Relaxed structures from a DFT study of interstitial H at the 1/2⟨110⟩ edge dislocation in Pd (Fm-3m)

They can include metastable forms and reference structures, such as a clean host or a free molecule. Learned potentials proposed many of the starting structures, and made any amorphous part.

The defect in the dipole's cell (HPd744), relaxed in PBEsol with the first 504 atoms held:
745
Lattice="42.7653 0 0 0.0709 26.8455 2.3746 0 0 9.4982" pbc="T T T"
Pd 17.099 1.223 0.717
Pd 42.672 1.163 0.729
Pd 2.759 1.301 0.702
Pd 5.615 1.403 0.681
Pd 8.49 1.445 0.675
Pd 11.375 1.429 0.677
Pd 14.242 1.353 0.69
Pd 28.56 7.422 0.691
Pd 31.296 7.415 0.692
Pd 34.032 7.45 0.688
Pd 25.825 7.469 0.686
Pd 36.768 7.527 0.678
Pd 23.094 7.56 0.677
Pd 17.703 7.836 0.699
Pd 2.09 7.926 0.721
Pd 36.985 0.884 0.775
Pd 39.826 1.018 0.753
Pd 15.075 7.994 0.783
Pd 4.701 8.055 0.832
Pd 12.482 8.064 0.921
Pd 9.889 8.043 1.013
Pd 7.291 8.064 0.969
Pd 1.243 3.424 1.444
Pd 15.761 3.484 1.424
Pd 4.111 3.552 1.403
Pd 7.01 3.616 1.367
Pd 9.948 3.619 1.358
Pd 12.875 3.589 1.381
Pd 35.514 3.035 1.523
Pd 38.33 3.146 1.502
Pd 18.623 3.336 1.463
Pd 41.16 3.28 1.475
Pd 27.237 9.691 1.487
Pd 29.941 9.666 1.484
Pd 32.646 9.678 1.485
Pd 35.349 9.732 1.488
Pd 24.538 9.759 1.493
Pd 38.043 9.832 1.492
Pd 21.853 9.876 1.502
Pd 19.187 10.027 1.525
Pd 40.721 9.968 1.505
Pd 0.616 10.122 1.538
Pd 16.535 10.191 1.566
Pd 3.267 10.27 1.586
Pd 5.924 10.349 1.65
Pd 13.882 10.313 1.624
Pd 37.923 16.639 1.573
Pd 40.577 16.795 1.613
Pd 0.483 16.94 1.633
Pd 16.674 16.993 1.633
Pd 3.171 17.056 1.639
Pd 5.872 17.128 1.643
Pd 11.281 17.143 1.644
Pd 13.982 17.092 1.639
Pd 8.577 17.154 1.645
Pd 11.226 10.348 1.686
Pd 8.577 10.352 1.699
Pd 8.475 5.786 1.98
Pd 11.438 5.781 2
Pd 14.426 5.729 2.107
Pd 5.493 5.775 2.059
Pd 39.642 5.413 2.242
Pd 20.17 5.457 2.229
Pd 42.453 5.544 2.21
Pd 17.334 5.599 2.187
Pd 2.546 5.68 2.16
Pd 31.3 5.176 2.292
Pd 34.073 5.216 2.284
Pd 22.97 5.331 2.259
Pd 36.852 5.298 2.267
Pd 33.977 11.957 2.293
Pd 36.66 12.037 2.307
Pd 20.579 12.222 2.337
Pd 39.332 12.167 2.324
Pd 41.996 12.32 2.348
Pd 4.317 26.004 2.342
Pd 12.827 26.043 2.337
Pd 7.152 26.075 2.332
Pd 9.99 26.089 2.332
Pd 17.918 12.384 2.362
Pd 1.894 12.47 2.375
Pd 15.253 12.525 2.39
Pd 4.564 12.58 2.404
Pd 7.238 12.622 2.434
Pd 9.909 12.623 2.443
Pd 12.581 12.602 2.422
Pd 39.099 18.989 2.442
Pd 4.473 19.346 2.444
Pd 15.414 19.299 2.449
Pd 7.209 19.397 2.438
Pd 9.945 19.406 2.438
Pd 12.681 19.374 2.441
Pd 38.553 25.603 2.409
Pd 41.402 25.748 2.385
Pd 1.48 25.888 2.362
Pd 15.665 25.943 2.352
Pd 41.786 19.131 2.461
Pd 1.74 19.254 2.455
Pd 9.933 1.444 3.05
Pd 21.734 7.62 3.048
Pd 38.132 7.58 3.047
Pd 40.849 7.706 3.042
Pd 38.405 0.949 3.139
Pd 41.248 1.09 3.115
Pd 1.333 1.235 3.09
Pd 15.671 1.293 3.078
Pd 4.186 1.359 3.065
Pd 7.05 1.432 3.051
Pd 12.811 1.399 3.056
Pd 27.192 7.44 3.064
Pd 29.928 7.414 3.066
Pd 32.664 7.428 3.065
Pd 24.458 7.51 3.056
Pd 35.4 7.484 3.058
Pd 0.767 7.849 3.065
Pd 19.036 7.759 3.056
Pd 16.382 7.917 3.107
Pd 3.401 8 3.143
Pd 35.302 14.25 3.103
Pd 37.971 14.367 3.131
Pd 13.777 8.047 3.224
Pd 40.634 14.519 3.158
Pd 0.533 14.671 3.181
Pd 16.62 14.729 3.186
Pd 3.207 14.797 3.197
Pd 13.942 14.833 3.203
Pd 5.89 14.87 3.212
Pd 8.575 14.893 3.223
Pd 11.259 14.882 3.219
Pd 3.027 21.535 3.233
Pd 5.805 21.612 3.218
Pd 8.577 21.646 3.212
Pd 11.348 21.633 3.215
Pd 14.124 21.575 3.226
Pd 5.997 8.076 3.279
Pd 40.196 21.293 3.289
Pd 0.238 21.423 3.258
Pd 8.589 8.047 3.383
Pd 11.187 8.053 3.356
Pd 8.476 3.621 3.733
Pd 11.417 3.611 3.74
Pd 17.194 3.412 3.819
Pd 42.581 3.352 3.835
Pd 2.674 3.493 3.799
Pd 14.322 3.546 3.776
Pd 5.555 3.595 3.758
Pd 34.11 2.994 3.905
Pd 36.921 3.086 3.888
Pd 39.743 3.211 3.863
Pd 20.046 3.261 3.853
Pd 25.887 9.719 3.865
Pd 28.589 9.673 3.86
Pd 31.293 9.667 3.858
Pd 33.998 9.699 3.861
Pd 23.193 9.812 3.871
Pd 36.698 9.776 3.864
Pd 20.518 9.949 3.886
Pd 39.384 9.897 3.871
Pd 42.053 10.044 3.894
Pd 17.86 10.109 3.918
Pd 1.941 10.2 3.935
Pd 4.595 10.321 3.991
Pd 12.553 10.34 4.032
Pd 15.209 10.262 3.968
Pd 39.249 16.718 3.97
Pd 41.91 16.87 4
Pd 1.825 17.003 4.012
Pd 15.33 17.049 4.011
Pd 4.52 17.098 4.015
Pd 7.224 17.146 4.019
Pd 12.632 17.124 4.016
Pd 9.929 17.153 4.02
Pd 41.49 23.557 4.024
Pd 1.553 23.69 3.998
Pd 15.594 23.741 3.99
Pd 4.367 23.796 3.978
Pd 12.782 23.831 3.973
Pd 7.174 23.86 3.968
Pd 9.977 23.872 3.967
Pd 9.901 10.349 4.076
Pd 7.252 10.355 4.055
Pd 38.644 23.414 4.054
Pd 6.989 5.788 4.382
Pd 9.954 5.783 4.352
Pd 12.933 5.767 4.423
Pd 4.006 5.738 4.491
Pd 15.892 5.67 4.529
Pd 24.363 5.279 4.645
Pd 21.572 5.391 4.62
Pd 38.245 5.352 4.63
Pd 18.758 5.527 4.585
Pd 41.043 5.477 4.601
Pd 1.108 5.613 4.563
Pd 29.914 5.174 4.666
Pd 32.686 5.19 4.664
Pd 35.461 5.252 4.652
Pd 32.635 11.937 4.661
Pd 35.319 11.989 4.675
Pd 37.998 12.097 4.69
Pd 40.665 12.242 4.71
Pd 19.249 12.303 4.723
Pd 0.562 12.397 4.736
Pd 42.824 25.82 4.747
Pd 2.899 25.951 4.726
Pd 5.735 26.046 4.71
Pd 14.246 25.999 4.718
Pd 8.571 26.089 4.706
Pd 11.409 26.073 4.708
Pd 3.228 12.533 4.763
Pd 16.587 12.46 4.75
Pd 5.901 12.609 4.794
Pd 8.574 12.625 4.817
Pd 11.244 12.617 4.81
Pd 13.917 12.572 4.78
Pd 37.772 18.913 4.79
Pd 40.437 19.062 4.831
Pd 0.378 19.195 4.834
Pd 3.105 19.305 4.824
Pd 14.048 19.342 4.819
Pd 5.841 19.377 4.815
Pd 8.577 19.406 4.812
Pd 11.313 19.395 4.813
Pd 37.128 25.535 4.797
Pd 39.978 25.675 4.771
Pd 5.615 1.403 5.43
Pd 8.49 1.445 5.424
Pd 11.375 1.429 5.426
Pd 14.242 1.353 5.44
Pd 28.56 7.422 5.44
Pd 31.296 7.415 5.441
Pd 34.032 7.45 5.437
Pd 25.825 7.469 5.435
Pd 36.768 7.527 5.427
Pd 23.094 7.56 5.426
Pd 39.493 7.641 5.417
Pd 20.381 7.686 5.423
Pd 17.703 7.836 5.448
Pd 42.196 7.776 5.423
Pd 36.985 0.884 5.524
Pd 39.826 1.018 5.502
Pd 17.099 1.223 5.466
Pd 42.672 1.163 5.478
Pd 2.759 1.301 5.452
Pd 2.09 7.926 5.47
Pd 15.075 7.994 5.532
Pd 36.638 14.301 5.492
Pd 39.303 14.441 5.519
Pd 41.965 14.597 5.545
Pd 4.701 8.055 5.581
Pd 1.869 14.739 5.564
Pd 17.954 14.658 5.551
Pd 4.548 14.841 5.579
Pd 15.282 14.788 5.569
Pd 7.233 14.886 5.593
Pd 9.917 14.891 5.597
Pd 12.601 14.864 5.586
Pd 41.603 21.359 5.647
Pd 1.634 21.482 5.619
Pd 15.515 21.529 5.611
Pd 4.417 21.579 5.599
Pd 7.191 21.635 5.588
Pd 9.963 21.645 5.587
Pd 12.735 21.609 5.594
Pd 7.291 8.064 5.718
Pd 12.482 8.064 5.67
Pd 38.778 21.224 5.683
Pd 9.889 8.043 5.763
Pd 7.01 3.616 6.116
Pd 9.948 3.619 6.107
Pd 12.875 3.589 6.13
Pd 18.623 3.336 6.212
Pd 41.16 3.28 6.225
Pd 1.243 3.424 6.193
Pd 15.761 3.484 6.173
Pd 4.111 3.552 6.153
Pd 27.237 9.691 6.236
Pd 29.941 9.666 6.233
Pd 32.646 9.678 6.234
Pd 35.349 9.732 6.237
Pd 24.538 9.759 6.242
Pd 38.043 9.832 6.241
Pd 35.514 3.035 6.272
Pd 38.33 3.146 6.251
Pd 21.853 9.876 6.251
Pd 19.187 10.027 6.274
Pd 40.721 9.968 6.254
Pd 0.616 10.122 6.287
Pd 16.535 10.191 6.316
Pd 3.267 10.27 6.336
Pd 37.923 16.639 6.322
Pd 5.771 23.834 6.346
Pd 8.575 23.873 6.341
Pd 11.379 23.858 6.343
Pd 5.924 10.349 6.399
Pd 11.226 10.348 6.435
Pd 13.882 10.313 6.373
Pd 8.577 10.352 6.448
Pd 40.577 16.795 6.362
Pd 0.483 16.94 6.382
Pd 16.674 16.993 6.382
Pd 3.171 17.056 6.388
Pd 5.872 17.128 6.392
Pd 11.281 17.143 6.393
Pd 13.982 17.092 6.388
Pd 8.577 17.154 6.395
Pd 40.069 23.486 6.413
Pd 0.141 23.626 6.385
Pd 2.961 23.748 6.362
Pd 14.187 23.792 6.355
Pd 8.475 5.786 6.729
Pd 11.438 5.781 6.749
Pd 5.493 5.775 6.808
Pd 17.334 5.599 6.937
Pd 2.546 5.68 6.909
Pd 14.426 5.729 6.856
Pd 31.3 5.176 7.041
Pd 34.073 5.216 7.034
Pd 22.97 5.331 7.008
Pd 36.852 5.298 7.016
Pd 39.642 5.413 6.991
Pd 20.17 5.457 6.978
Pd 42.453 5.544 6.959
Pd 33.977 11.957 7.042
Pd 36.66 12.037 7.057
Pd 20.579 12.222 7.086
Pd 39.332 12.167 7.073
Pd 41.996 12.32 7.097
Pd 17.918 12.384 7.111
Pd 1.894 12.47 7.124
Pd 15.253 12.525 7.139
Pd 41.402 25.748 7.134
Pd 1.48 25.888 7.111
Pd 15.665 25.943 7.102
Pd 4.317 26.004 7.091
Pd 12.827 26.043 7.086
Pd 7.152 26.075 7.082
Pd 9.99 26.089 7.081
Pd 4.564 12.58 7.153
Pd 7.238 12.622 7.183
Pd 9.909 12.623 7.192
Pd 12.581 12.602 7.171
Pd 39.099 18.989 7.191
Pd 41.786 19.131 7.21
Pd 1.74 19.254 7.204
Pd 4.473 19.346 7.193
Pd 15.414 19.299 7.198
Pd 7.209 19.397 7.187
Pd 9.945 19.406 7.187
Pd 12.681 19.374 7.19
Pd 38.553 25.603 7.159
Pd 1.333 1.235 7.839
Pd 15.671 1.293 7.827
Pd 4.186 1.359 7.814
Pd 7.05 1.432 7.799
Pd 9.933 1.444 7.799
Pd 12.811 1.399 7.805
Pd 27.192 7.44 7.813
Pd 29.928 7.414 7.815
Pd 32.664 7.428 7.814
Pd 24.458 7.51 7.805
Pd 35.4 7.484 7.807
Pd 21.734 7.62 7.797
Pd 38.132 7.58 7.796
Pd 40.849 7.706 7.791
Pd 0.767 7.849 7.814
Pd 19.036 7.759 7.804
Pd 38.405 0.949 7.887
Pd 41.248 1.09 7.864
Pd 16.382 7.917 7.856
Pd 3.401 8 7.892
Pd 35.302 14.25 7.852
Pd 37.971 14.367 7.88
Pd 40.634 14.519 7.907
Pd 0.533 14.671 7.93
Pd 16.62 14.729 7.935
Pd 3.207 14.797 7.946
Pd 13.777 8.047 7.973
Pd 5.997 8.076 8.028
Pd 13.942 14.833 7.953
Pd 5.89 14.87 7.961
Pd 8.575 14.893 7.972
Pd 11.259 14.883 7.968
Pd 40.196 21.293 8.038
Pd 0.238 21.423 8.007
Pd 3.027 21.535 7.982
Pd 5.805 21.612 7.967
Pd 8.577 21.646 7.961
Pd 11.348 21.633 7.964
Pd 14.124 21.575 7.975
Pd 8.589 8.047 8.132
Pd 11.187 8.053 8.105
Pd 2.674 3.493 8.548
Pd 14.322 3.546 8.525
Pd 5.555 3.595 8.507
Pd 8.476 3.621 8.482
Pd 11.417 3.611 8.489
Pd 36.921 3.086 8.637
Pd 39.743 3.211 8.612
Pd 20.046 3.261 8.602
Pd 17.194 3.412 8.568
Pd 42.581 3.352 8.584
Pd 25.887 9.719 8.614
Pd 28.589 9.673 8.609
Pd 31.293 9.667 8.607
Pd 33.998 9.699 8.61
Pd 23.193 9.812 8.62
Pd 36.698 9.776 8.613
Pd 20.518 9.949 8.635
Pd 39.384 9.897 8.62
Pd 42.053 10.044 8.642
Pd 34.11 2.994 8.654
Pd 17.86 10.109 8.667
Pd 1.941 10.2 8.684
Pd 4.595 10.321 8.74
Pd 15.209 10.262 8.717
Pd 39.249 16.718 8.719
Pd 41.91 16.87 8.749
Pd 1.553 23.69 8.748
Pd 15.594 23.741 8.739
Pd 4.367 23.796 8.727
Pd 12.782 23.831 8.722
Pd 7.174 23.86 8.717
Pd 9.977 23.872 8.716
Pd 9.901 10.349 8.825
Pd 12.553 10.34 8.781
Pd 7.252 10.355 8.804
Pd 1.825 17.003 8.761
Pd 15.33 17.049 8.76
Pd 4.52 17.098 8.764
Pd 7.224 17.146 8.768
Pd 12.632 17.124 8.765
Pd 9.929 17.153 8.769
Pd 38.644 23.414 8.804
Pd 41.49 23.557 8.773
Pd 6.989 5.788 9.131
Pd 9.954 5.783 9.101
Pd 4.006 5.738 9.24
Pd 12.933 5.767 9.172
Pd 18.758 5.527 9.334
Pd 1.108 5.613 9.312
Pd 15.892 5.67 9.278
Pd 29.914 5.174 9.415
Pd 32.686 5.19 9.413
Pd 24.363 5.279 9.394
Pd 35.461 5.252 9.401
Pd 21.572 5.391 9.368
Pd 38.245 5.352 9.379
Pd 41.043 5.477 9.35
Pd 32.635 11.937 9.41
Pd 35.319 11.989 9.424
Pd 37.998 12.097 9.438
Pd 40.665 12.242 9.459
Pd 19.249 12.303 9.472
Pd 0.562 12.397 9.485
Pd 3.228 12.533 9.512
Pd 16.587 12.46 9.499
Pd 5.901 12.609 9.543
Pd 13.917 12.572 9.529
Pd 37.772 18.913 9.539
Pd 37.128 25.535 9.546
Pd 39.978 25.675 9.52
Pd 42.824 25.82 9.496
Pd 2.899 25.951 9.474
Pd 5.735 26.046 9.459
Pd 14.246 25.999 9.467
Pd 8.571 26.089 9.455
Pd 11.409 26.073 9.457
Pd 8.574 12.625 9.566
Pd 11.244 12.617 9.559
Pd 40.437 19.062 9.58
Pd 0.378 19.195 9.583
Pd 3.105 19.305 9.573
Pd 14.048 19.342 9.568
Pd 5.841 19.377 9.564
Pd 8.577 19.406 9.561
Pd 11.313 19.395 9.562
Pd 39.493 7.641 10.166
Pd 20.381 7.686 10.172
Pd 42.196 7.776 10.172
Pd 36.638 14.301 10.241
Pd 39.303 14.441 10.268
Pd 41.965 14.597 10.294
Pd 1.869 14.739 10.313
Pd 17.954 14.658 10.3
Pd 4.548 14.841 10.328
Pd 15.282 14.788 10.318
Pd 7.233 14.886 10.342
Pd 9.917 14.891 10.346
Pd 12.601 14.864 10.335
Pd 4.417 21.579 10.348
Pd 7.191 21.635 10.337
Pd 9.963 21.645 10.336
Pd 12.735 21.609 10.343
Pd 38.778 21.224 10.432
Pd 41.603 21.359 10.396
Pd 1.634 21.482 10.368
Pd 15.515 21.529 10.36
Pd 0.141 23.626 11.134
Pd 2.961 23.748 11.111
Pd 5.771 23.834 11.095
Pd 14.187 23.792 11.104
Pd 8.575 23.873 11.09
Pd 11.379 23.858 11.092
Pd 40.069 23.486 11.162
Pd 19.952 1.074 0.741
Pd 28.476 0.737 0.789
Pd 31.312 0.732 0.792
Pd 25.641 0.807 0.779
Pd 34.149 0.784 0.79
Pd 22.801 0.928 0.761
Pd 29.903 2.945 1.534
Pd 27.1 2.979 1.528
Pd 32.706 2.966 1.534
Pd 24.29 3.066 1.512
Pd 21.466 3.191 1.49
Pd 24.655 16.542 1.54
Pd 27.314 16.463 1.475
Pd 32.616 16.46 1.46
Pd 35.272 16.508 1.521
Pd 22.006 16.696 1.585
Pd 19.349 16.853 1.617
Pd 28.678 18.75 2.14
Pd 31.273 18.76 2.138
Pd 25.755 5.236 2.279
Pd 28.529 5.183 2.289
Pd 28.608 11.931 2.287
Pd 31.293 11.926 2.283
Pd 25.924 11.975 2.302
Pd 23.246 12.076 2.318
Pd 33.861 18.743 2.251
Pd 26.093 18.751 2.276
Pd 36.46 18.837 2.375
Pd 23.485 18.893 2.397
Pd 20.83 19.045 2.446
Pd 27.078 25.405 2.431
Pd 29.958 25.369 2.445
Pd 32.842 25.395 2.449
Pd 24.216 25.512 2.416
Pd 35.703 25.476 2.435
Pd 21.358 25.658 2.395
Pd 18.507 25.808 2.374
Pd 18.134 19.183 2.454
Pd 24.22 0.865 3.146
Pd 21.376 1.001 3.127
Pd 18.525 1.15 3.105
Pd 27.285 14.205 3.085
Pd 29.958 14.189 3.065
Pd 32.629 14.197 3.075
Pd 24.612 14.279 3.116
Pd 21.947 14.42 3.141
Pd 29.896 0.731 3.167
Pd 27.059 0.764 3.16
Pd 32.733 0.753 3.168
Pd 35.568 0.83 3.159
Pd 19.286 14.58 3.166
Pd 16.904 21.474 3.246
Pd 25.33 21.058 3.335
Pd 22.505 21.209 3.307
Pd 37.351 21.156 3.333
Pd 19.693 21.348 3.272
Pd 34.43 21.051 3.424
Pd 28.563 21.018 3.5
Pd 31.461 21.028 3.517
Pd 28.641 16.458 3.821
Pd 31.289 16.459 3.814
Pd 31.305 2.95 3.91
Pd 25.697 3.017 3.896
Pd 28.502 2.955 3.907
Pd 22.88 3.125 3.877
Pd 25.984 16.489 3.883
Pd 33.943 16.473 3.865
Pd 23.331 16.614 3.937
Pd 36.598 16.566 3.923
Pd 20.679 16.776 3.978
Pd 18.014 16.927 4.001
Pd 21.248 23.474 4.039
Pd 18.413 23.617 4.013
H 26.905 21.393 4.119
Pd 27.013 23.235 4.102
Pd 29.974 23.205 4.146
Pd 32.899 23.209 4.131
Pd 24.104 23.33 4.075
Pd 35.784 23.283 4.094
Pd 29.977 18.765 4.5
Pd 27.385 18.733 4.578
Pd 32.569 18.743 4.56
Pd 27.143 5.203 4.66
Pd 27.266 11.947 4.668
Pd 29.951 11.925 4.658
Pd 24.584 12.018 4.684
Pd 21.911 12.146 4.701
Pd 24.791 18.804 4.726
Pd 35.158 18.775 4.693
Pd 17.084 25.879 4.738
Pd 22.165 18.97 4.803
Pd 19.487 19.117 4.828
Pd 16.776 19.245 4.827
Pd 28.52 25.382 4.817
Pd 31.408 25.381 4.824
Pd 34.276 25.43 4.819
Pd 25.641 25.454 4.803
Pd 22.782 25.587 4.782
Pd 19.93 25.735 4.76
Pd 28.622 14.194 5.447
Pd 31.292 14.191 5.441
Pd 28.476 0.737 5.537
Pd 31.315 0.733 5.543
Pd 25.641 0.806 5.527
Pd 34.151 0.785 5.54
Pd 22.801 0.927 5.511
Pd 19.952 1.074 5.491
Pd 25.948 14.233 5.476
Pd 33.966 14.216 5.463
Pd 23.278 14.342 5.503
Pd 20.617 14.499 5.529
Pd 18.3 21.413 5.634
Pd 23.976 21.136 5.724
Pd 35.901 21.095 5.747
Pd 21.108 21.279 5.664
Pd 26.994 21.022 5.898
Pd 29.98 21.031 5.916
Pd 32.938 21.031 5.855
Pd 21.466 3.19 6.24
Pd 27.313 16.466 6.225
Pd 29.964 16.463 6.184
Pd 32.614 16.46 6.21
Pd 29.903 2.945 6.284
Pd 27.1 2.979 6.277
Pd 32.707 2.966 6.283
Pd 24.29 3.065 6.262
Pd 24.655 16.537 6.288
Pd 35.271 16.508 6.27
Pd 22.006 16.694 6.334
Pd 19.349 16.853 6.366
Pd 37.217 23.345 6.448
Pd 22.681 23.396 6.427
Pd 19.83 23.546 6.4
Pd 17.002 23.682 6.376
Pd 28.497 23.201 6.51
Pd 31.439 23.201 6.516
Pd 34.346 23.236 6.49
Pd 25.559 23.257 6.469
Pd 28.674 18.765 6.897
Pd 31.273 18.76 6.887
Pd 25.754 5.236 7.028
Pd 28.529 5.183 7.038
Pd 28.608 11.932 7.036
Pd 31.293 11.926 7.032
Pd 26.082 18.746 7.033
Pd 33.861 18.742 7
Pd 25.924 11.975 7.051
Pd 23.246 12.075 7.067
Pd 36.459 18.837 7.124
Pd 23.482 18.886 7.146
Pd 21.357 25.658 7.145
Pd 18.507 25.808 7.124
Pd 20.83 19.044 7.194
Pd 18.134 19.183 7.203
Pd 27.079 25.403 7.182
Pd 29.964 25.373 7.194
Pd 32.845 25.397 7.2
Pd 24.214 25.513 7.164
Pd 35.704 25.477 7.184
Pd 27.285 14.208 7.834
Pd 29.957 14.191 7.814
Pd 32.629 14.198 7.824
Pd 29.893 0.726 7.915
Pd 27.059 0.765 7.907
Pd 32.732 0.752 7.917
Pd 35.568 0.829 7.908
Pd 24.223 0.862 7.894
Pd 21.378 0.999 7.876
Pd 18.526 1.15 7.854
Pd 24.612 14.279 7.865
Pd 21.947 14.419 7.89
Pd 19.286 14.579 7.915
Pd 19.699 21.347 8.021
Pd 16.905 21.474 7.995
Pd 22.527 21.206 8.051
Pd 37.35 21.156 8.083
Pd 25.452 21.073 8.154
Pd 34.427 21.051 8.174
Pd 28.489 21.032 8.281
Pd 31.456 21.029 8.265
Pd 25.697 3.016 8.645
Pd 22.88 3.124 8.626
Pd 25.983 16.49 8.635
Pd 28.64 16.464 8.571
Pd 31.289 16.46 8.563
Pd 33.943 16.473 8.614
Pd 31.304 2.948 8.659
Pd 28.502 2.955 8.656
Pd 23.33 16.613 8.687
Pd 36.598 16.566 8.672
Pd 20.68 16.775 8.727
Pd 18.014 16.926 8.75
Pd 24.116 23.322 8.814
Pd 35.783 23.283 8.843
Pd 21.254 23.47 8.786
Pd 18.414 23.616 8.762
Pd 27.017 23.21 8.858
Pd 29.967 23.196 8.887
Pd 32.897 23.209 8.882
Pd 29.975 18.768 9.245
Pd 27.381 18.749 9.327
Pd 32.568 18.744 9.308
Pd 27.143 5.203 9.409
Pd 27.266 11.948 9.417
Pd 29.951 11.925 9.406
Pd 24.583 12.018 9.434
Pd 35.157 18.775 9.442
Pd 21.912 12.146 9.45
Pd 24.788 18.81 9.472
Pd 25.647 25.45 9.547
Pd 22.787 25.582 9.529
Pd 19.932 25.733 9.509
Pd 17.085 25.879 9.487
Pd 22.162 18.968 9.551
Pd 19.485 19.116 9.576
Pd 16.775 19.244 9.576
Pd 28.515 25.377 9.562
Pd 31.404 25.376 9.573
Pd 34.275 25.429 9.569
Pd 25.948 14.233 10.225
Pd 28.622 14.193 10.195
Pd 31.293 14.19 10.19
Pd 33.966 14.215 10.212
Pd 23.278 14.344 10.253
Pd 20.617 14.499 10.278
Pd 23.942 21.136 10.439
Pd 21.101 21.278 10.408
Pd 18.299 21.413 10.382
Pd 35.901 21.095 10.495
Pd 26.96 21.041 10.587
Pd 29.983 21.029 10.643
Pd 32.937 21.03 10.604
Pd 29.966 16.459 10.932
Pd 19.83 23.545 11.149
Pd 17.002 23.682 11.124
Pd 28.488 23.195 11.243
Pd 34.345 23.236 11.238
Pd 25.552 23.258 11.2
Pd 37.216 23.345 11.197
Pd 22.68 23.395 11.176
Pd 31.434 23.198 11.265
